First-principles data

1. ordered Ta0.3Nb0.7 (#12): r2SCAN colour CIELAB (L*) 75, colour CIELAB (a*) 2, colour CIELAB (b*) -4, colour CIELAB (C*) 4
2. ScZrZn17 intermetallic (#160): r2SCAN colour CIELAB (L*) 80, colour CIELAB (a*) 1, colour CIELAB (b*) -2, colour CIELAB (C*) 2
3. La4SnSbSe2 (#10): r2SCAN+rVV10 colour CIELAB (L*) 64, colour CIELAB (a*) -3, colour CIELAB (b*) 0.00, colour CIELAB (C*) 3
4. MoMnSb (F-43m): r2SCAN colour CIELAB (L*) 76, colour CIELAB (a*) 0.00, colour CIELAB (b*) 3, colour CIELAB (C*) 3
5. CrReO4 (C2/m): r2SCAN+U colour CIELAB (L*) 62, colour CIELAB (a*) -1, colour CIELAB (b*) 4, colour CIELAB (C*) 4
6. lanthanum rhodium boride (LaRh2B2) (#139): r2SCAN colour CIELAB (L*) 72, colour CIELAB (a*) 2, colour CIELAB (b*) 1, colour CIELAB (C*) 2
7. Mg2Pt3Ga2 intermetallic (#166): r2SCAN colour CIELAB (L*) 82, colour CIELAB (a*) -1, colour CIELAB (b*) 9, colour CIELAB (C*) 9
8. lanthanum tin germanide (La3Sn2Ge2) (#71): r2SCAN colour CIELAB (L*) 72, colour CIELAB (a*) -1, colour CIELAB (b*) -4, colour CIELAB (C*) 4
9. Zr2IrPt5 intermetallic (#55): r2SCAN colour CIELAB (L*) 78, colour CIELAB (a*) 0.00, colour CIELAB (b*) -4, colour CIELAB (C*) 4
10. lithium copper phosphide (LiCu2P2) (#139): r2SCAN colour CIELAB (L*) 61, colour CIELAB (a*) -3, colour CIELAB (b*) -15, colour CIELAB (C*) 16
11. Hf2Pd2Ag2InAl (#115): r2SCAN colour CIELAB (L*) 71, colour CIELAB (a*) 9, colour CIELAB (b*) 3, colour CIELAB (C*) 9
12. Ir3Au2In8 (Cmmm): r2SCAN colour CIELAB (L*) 76, colour CIELAB (a*) 1, colour CIELAB (b*) 3, colour CIELAB (C*) 3
13. Y2Pd4Au3 (C2/m): r2SCAN colour CIELAB (L*) 75, colour CIELAB (a*) 1, colour CIELAB (b*) 0.00, colour CIELAB (C*) 1
14. Sc2CoRu (Fm-3m): r2SCAN colour CIELAB (L*) 74, colour CIELAB (a*) 4, colour CIELAB (b*) 4, colour CIELAB (C*) 6
15. Sr2IrPd3Ge4 (P-4m2): r2SCAN colour CIELAB (L*) 82, colour CIELAB (a*) 1, colour CIELAB (b*) 12, colour CIELAB (C*) 12
16. Sr2IrSi (Amm2): r2SCAN colour CIELAB (L*) 75, colour CIELAB (a*) 5, colour CIELAB (b*) -2, colour CIELAB (C*) 5
17. BaRhIrCu intermetallic (#160): r2SCAN colour CIELAB (L*) 76, colour CIELAB (a*) -1, colour CIELAB (b*) 0.00, colour CIELAB (C*) 1
18. Mg2TaAl5 intermetallic (#139): r2SCAN colour CIELAB (L*) 83, colour CIELAB (a*) 1, colour CIELAB (b*) 0.00, colour CIELAB (C*) 1
19. PrCdGa intermetallic (#189): r2SCAN colour CIELAB (L*) 81, colour CIELAB (a*) -2, colour CIELAB (b*) 1, colour CIELAB (C*) 3
20. Ni2RhPtGe2 (P4mm): r2SCAN colour CIELAB (L*) 77, colour CIELAB (a*) 0.00, colour CIELAB (b*) 4, colour CIELAB (C*) 4
21. MoFe2B4 (Immm): r2SCAN colour CIELAB (L*) 78, colour CIELAB (a*) 0.00, colour CIELAB (b*) 2, colour CIELAB (C*) 2
22. ordered Hf0.5Zr2.5C2 (#12): r2SCAN colour CIELAB (L*) 70, colour CIELAB (a*) 5, colour CIELAB (b*) 2, colour CIELAB (C*) 6
23. SrScAu intermetallic (#129): r2SCAN colour CIELAB (L*) 74, colour CIELAB (a*) 4, colour CIELAB (b*) 2, colour CIELAB (C*) 4
24. tantalum niobium oxide (TaNb2O6) (#136): r2SCAN colour CIELAB (L*) 60, colour CIELAB (a*) -13, colour CIELAB (b*) 24, colour CIELAB (C*) 27
25. Ca2MgPt3Ga4 (P-4m2): r2SCAN colour CIELAB (L*) 86, colour CIELAB (a*) 0.00, colour CIELAB (b*) 11, colour CIELAB (C*) 11
26. Nb6Mo5Rh intermetallic (#71): r2SCAN colour CIELAB (L*) 83, colour CIELAB (a*) 3, colour CIELAB (b*) 5, colour CIELAB (C*) 6
27. Sr5Zn3 intermetallic (#123): r2SCAN colour CIELAB (L*) 84, colour CIELAB (a*) 0.00, colour CIELAB (b*) 9, colour CIELAB (C*) 9
28. cerium iridium silicide (CeIrSi) (#198): r2SCAN colour CIELAB (L*) 77, colour CIELAB (a*) -1, colour CIELAB (b*) 5, colour CIELAB (C*) 5
29. Hf3Rh4Ag intermetallic (#166): r2SCAN colour CIELAB (L*) 70, colour CIELAB (a*) 3, colour CIELAB (b*) -2, colour CIELAB (C*) 4
30. Sr2LaRh4Sn3 intermetallic (#115): r2SCAN colour CIELAB (L*) 75, colour CIELAB (a*) -4, colour CIELAB (b*) 0.00, colour CIELAB (C*) 4
31. PdAgAu2 intermetallic (#225): r2SCAN colour CIELAB (L*) 80, colour CIELAB (a*) 2, colour CIELAB (b*) 3, colour CIELAB (C*) 4
32. Zr3Ru2Pd intermetallic (#123): r2SCAN colour CIELAB (L*) 76, colour CIELAB (a*) 1, colour CIELAB (b*) 6, colour CIELAB (C*) 6